Computed values

With r²SCAN+rVV10 on rescaled r²SCAN geometries, we obtain for one B atom captured by the Ni monovacancy in Ni$_2$Si (#62) (lowest in energy of the symmetry-distinct Ni sites, B–Ni coordination number 8, one Si atom shifted from Si site to Ni site) (remark: not checked against measurements; includes the vacancy's move to another kind of site) a binding energy of interstitial boron to the vacancy excluding ZPE (positive for attraction) of 0.83 eV and a zero-point-corrected vacancy binding energy E$_{bind}$ of interstitial B (ZPE from r2SCAN, positive when binding is favorable) of 0.87 eV.
With DFT-r2SCAN, we obtain for one B atom captured by the Ta monovacancy in Ta$_2$C (#164) (B coordinated by 1 C and 4 Ta) (remark: not checked against measurements) a binding energy of interstitial boron to the vacancy excluding ZPE (positive for attraction) of 1.39 eV and a ZPE-corrected binding energy of interstitial boron to the vacancy (positive for attraction) of 1.43 eV.
Calculations on one B atom captured by the C monovacancy in NbC (#225) (nearest neighbors of B: 6 Nb) with RPBE on rescaled r²SCAN geometries (remark: not checked against measurements) yield a binding energy of interstitial boron to the vacancy excluding ZPE (positive for attraction) of 2.99 eV and a zero-point-corrected vacancy binding energy E$_{bind}$ of interstitial B (ZPE from r2SCAN, positive when binding is favorable) of 3.00 eV.
Calculations on one B atom captured by the Mo monovacancy in MoSi$_2$ (#139) (B coordinated by 4 Si and 3 Mo) with PBEsol on rescaled r²SCAN geometries (remark: not checked against measurements) yield a binding energy of interstitial boron to the vacancy excluding ZPE (positive for attraction) of 0.60 eV and a zero-point-corrected vacancy binding energy E$_{bind}$ of interstitial B (ZPE from r2SCAN, positive when binding is favorable) of 0.59 eV.
Calculations on one boron atom captured by a single vacancy in Nb (#229) (nearest neighbors of B: 11 Nb) with RPBE on rescaled r²SCAN geometries (remark: not checked against measurements) yield a binding energy of interstitial boron to the vacancy excluding ZPE (positive for attraction) of 1.21 eV and a zero-point-corrected vacancy binding energy E$_{bind}$ of interstitial B (ZPE from r2SCAN, positive when binding is favorable) of 1.29 eV.